hexagonal SrPdAu4 [P-6m2, No. 187] by DFT-r2SCAN (remark: doubtful) => density of states within about 0.4 eV of the Fermi energy 0.253 states/eV per atom